DFT results

Sr₂HfNbO₆ (P4/mmm) | SevenNet-0 (machine-learned potential) | ΔE_f -3.07 eV atom⁻¹